Simulation summary

transition-state theory on HSE06-D3(BJ)//r2SCAN+rVV10 run on amorphous Al2O3 film surface with an areal OH density of 7.2/nm², (dimethylamino)dimethyl(3,3,3-trifluoropropyl)silane adsorbed, cell footprint 1.11 nm² (remark: not checked against measurements; one patch of a glass that a learned potential made; the slab has a lower form) finished: Arrhenius parameter Ea of molecular desorption at 250 °C = 1.19 eV, common logarithm of k_des in s⁻¹ for the molecularly adsorbed species leaving intact at 150 °C = 6.8, common logarithm of k_des in s⁻¹ for the molecularly adsorbed species leaving intact at 250 °C = 9.6, common logarithm of k_des in s⁻¹ for the molecularly adsorbed species leaving intact at 350 °C = 11.4, common logarithm of k_des in s⁻¹ for the molecularly adsorbed species leaving intact at 450 °C = 12.7
transition-state theory on r2SCAN+rVV10 run on β-Si3N4(0001) with 6.0 OH and 6.0 NH per nm², MoCl5 adsorbed, 1.50 nm² cell (remark: not checked against measurements; includes a surface proton's move; the slab has a lower form) finished: Arrhenius parameter Ea of molecular desorption at 250 °C = 1.54 eV, log₁₀ of the Arrhenius prefactor for desorption of the intact molecule, in s⁻¹, at 250 °C = 17.9, common logarithm of k_des in s⁻¹ for the molecularly adsorbed species leaving intact at 150 °C = -0.4, common logarithm of k_des in s⁻¹ for the molecularly adsorbed species leaving intact at 250 °C = 3.1, common logarithm of k_des in s⁻¹ for the molecularly adsorbed species leaving intact at 350 °C = 5.5, common logarithm of k_des in s⁻¹ for the molecularly adsorbed species leaving intact at 450 °C = 7.2
transition-state theory on HSE06-D3(BJ)//r2SCAN+rVV10 run on (101)-oriented α-cristobalite SiO2 with single ≡Si–OH groups at a surface concentration of 4.9 nm⁻², (dimethylamino)trimethylsilane adsorbed, cell footprint 1.63 nm² (remark: not checked against measurements) finished: Arrhenius parameter Ea of molecular desorption at 250 °C = 0.96 eV, common logarithm of k_des in s⁻¹ for the molecularly adsorbed species leaving intact at 150 °C = 6.6, common logarithm of k_des in s⁻¹ for the molecularly adsorbed species leaving intact at 250 °C = 8.8, common logarithm of k_des in s⁻¹ for the molecularly adsorbed species leaving intact at 350 °C = 10.3, common logarithm of k_des in s⁻¹ for the molecularly adsorbed species leaving intact at 450 °C = 11.3
transition-state theory on optB88-vdW//r2SCAN+rVV10 run on bare W(110), Mo(CO)6 adsorbed on a full inhibitor layer of 1,3-dimethylimidazol-2-ylidene (bound by IMe → C5H7N2* + ½ H2; 3.4 per nm²), 1.48 nm² cell (remark: not checked against measurements; with estimated vibrations) finished: Arrhenius parameter Ea of molecular desorption at 250 °C = 0.58 eV, common logarithm of k_des in s⁻¹ for the molecularly adsorbed species leaving intact at 150 °C = 9.5, common logarithm of k_des in s⁻¹ for the molecularly adsorbed species leaving intact at 250 °C = 10.9, common logarithm of k_des in s⁻¹ for the molecularly adsorbed species leaving intact at 350 °C = 11.7
transition-state theory on r2SCAN+rVV10 run on bare ruthenium(0001), isopropoxodimethylaluminium adsorbed on a full inhibitor layer of (dimethylamino)trimethylsilane (bound by SiMe3(NMe2) → SiC5H14N* + ½ H2; 1.9 per nm²), cell footprint 1.57 nm² (remark: not checked against measurements; the inhibitors move aside, over an unknown barrier; with estimated vibrations) finished: Arrhenius parameter Ea of molecular desorption at 250 °C = 1.11 eV, log₁₀ of the Arrhenius prefactor for desorption of the intact molecule, in s⁻¹, at 250 °C = 19.6, common logarithm of k_des in s⁻¹ for the molecularly adsorbed species leaving intact at 150 °C = 6.4, common logarithm of k_des in s⁻¹ for the molecularly adsorbed species leaving intact at 250 °C = 9.0, common logarithm of k_des in s⁻¹ for the molecularly adsorbed species leaving intact at 350 °C = 10.7